Simulation summary

Q: What does r2SCAN+rVV10 give for manganese phosphorus trisulfide [P-31m, No. 162]?
A: The mean on site force constant (Mn) is 68 N/m, the mean on site force constant (P) is 379 N/m and the mean on site force constant (S) is 152 N/m.

Q: What does DFT (r2SCAN) give for PrMgPt [P-62m, No. 189]?
A: The percent change of axes for 1 percent of volume (a) is 0.38 and the percent change of axes for 1 percent of volume (c) is 0.25.

Q: What does DFT (r2SCAN) give for Ta<sub>2</sub>Ir<sub>2</sub>GaSb [I-42d, No. 122]?
A: The refractive indices for light polarised (across c) is 4.111 and the refractive indices for light polarised (along c) is 4.102.

Q: What does HSE06 + SOC give for TeSe2 [R-3m]?
A: The undoped Seebeck coefficient with scattering by density of states (300 K) is -519 μV/K, the undoped Seebeck coefficient with scattering by density of states (600 K) is -261 μV/K and the undoped Seebeck coefficient with scattering by density of states (900 K) is -177 μV/K.

Q: What does r2SCAN+rVV10 and r2SCAN give for CdZn2Te3 [Cc]?
A: The elastic constant (C44) is 18.0 GPa, the elastic constant (C55) is 17.6 GPa, the elastic constant (C66) is 22.9 GPa, the elastic constant (C15) is 7.4 GPa, the elastic constant (C25) is -7.0 GPa and the elastic constant (C35) is 0.1 GPa.

Q: What does DFT (r2SCAN) give for Bi<sub>7</sub>O<sub>5</sub>F<sub>11</sub> [C2, No. 5]?
A: The formation energy is -2.20 eV per atom.

Q: What does r2SCAN + SOC give for Ca5Te4Se [Immm]?
A: The undoped Seebeck coefficient (900 K) is -248 μV/K.

Q: What does DFT (r2SCAN) give for MgO [R-3m]?
A: The mean phonon frequency (Mg) is 347 cm-1 and the mean phonon frequency (O) is 444 cm-1.

Task: estimate the r2SCAN+U result for orthoferrite SmFeO<sub>3</sub>.
Answer: rms displacement at 298 K (O, a) 0.075 Å, rms displacement at 298 K (O, b) 0.077 Å and rms displacement at 298 K (O, c) 0.076 Å

Q: What does r2SCAN + SOC give for hole carriers in La<sub>6</sub>ZnGe<sub>2</sub>S<sub>14</sub> [P3, No. 143]?
A: The Seebeck coefficient at 600 K (doping 1e+18 per cm³) is 688 μV/K, the Seebeck coefficient at 600 K (doping 1e+19 per cm³) is 490 μV/K, the Seebeck coefficient at 600 K (doping 1e+20 per cm³) is 299 μV/K and the Seebeck coefficient at 600 K (doping 1e+21 per cm³) is 142 μV/K.

Q: What does DFT (r2SCAN) give for AgPdF4 [C2/m] (remark: without LO-TO splitting)?
A: The highest zone-center phonon frequency is 523 cm⁻¹.

Task: estimate the DFT (r2SCAN) result for SrSi6N8 [Imm2] (remark: signs depend on the cell's orientation).
Answer: piezoelectric stress coefficient (e15) -0.61 C/m², piezoelectric stress coefficient (e24) 0.29 C/m², piezoelectric stress coefficient (e31) -1.08 C/m², piezoelectric stress coefficient (e32) 0.14 C/m² and piezoelectric stress coefficient (e33) -1.13 C/m²

Task: estimate the r2SCAN and r2SCAN+rVV10 result for C<sub>7</sub>H<sub>7</sub>MgNO<sub>6</sub> [C2/c, No. 15].
Answer: electronic permittivity 2.71, ionic permittivity 1.83, refractive index 1.65, birefringence 0.285, reflectance below the gap 0.060 and electronic polarisability 17.4 Å³ per formula unit

Task: estimate the r2SCAN + SOC result for hole carriers in gamma-cadmium hydroxide.
Answer: highest power factor over relaxation time (300 K) 37 ×10¹⁰ W/(m K² s), highest power factor over relaxation time (600 K) 53 ×10¹⁰ W/(m K² s) and highest power factor over relaxation time (900 K) 57 ×10¹⁰ W/(m K² s)

Task: estimate the r2SCAN + SOC result for hole carriers in GeAs<sub>4</sub>Se<sub>7</sub> [P-3m1, No. 164] (remark: The undoped crystal's own electrons and holes change the coefficient by 10 μV/K or more up to 10¹⁹ per cm³ at 600 K and up to 10²⁰ at 900 K, and the second set's often at heavier doping and lower temperature too. Those values, of which some even have their sign reversed, hang on the gap, and on giving electrons and holes the same relaxation time. r2SCAN usually makes a gap too narrow. HSE06 gives these bands a gap of 0.66 eV).
Answer: Seebeck coefficient at 600 K (doping 1e+18 per cm³) 200 μV/K, Seebeck coefficient at 600 K (doping 1e+19 per cm³) 460 μV/K, Seebeck coefficient at 600 K (doping 1e+20 per cm³) 278 μV/K and Seebeck coefficient at 600 K (doping 1e+21 per cm³) 91 μV/K

Task: estimate the DFT (r2SCAN) result for Ag<sub>2</sub>Mn<sub>2</sub>AlS<sub>6</sub> [C2/m, No. 12].
Answer: vibrational free energy (50 K) 36 meV/atom, vibrational free energy (100 K) 32 meV/atom, vibrational free energy (200 K) 14 meV/atom, vibrational free energy (298 K) -15 meV/atom, vibrational free energy (600 K) -143 meV/atom and vibrational free energy (1000 K) -373 meV/atom